Task: estimate the PBEsol result for RbSr2TlI6 (R3).
Answer: electron band mass 0.90 m_e

Q: What does r2SCAN give for Cs2InBiI6 (R-3)?
A: The electron band mass is 0.16 m_e.

Q: What does r2SCAN give for ordered Zn0.25Cd0.75S0.25Se0.25Te0.5 (Cm)?
A: The electron band mass is 0.11 m_e.

Q: What does PBEsol give for CaCd2Zn2Te5 (Imm2)?
A: The electron band mass is 0.11 m_e.